{"compound": "Y2TcH6", "space_group": "Fm-3m", "method": "GGA-PBEsol", "density [g/cm³]": 5.36, "states at Fermi level [per eV per atom]": 0.51}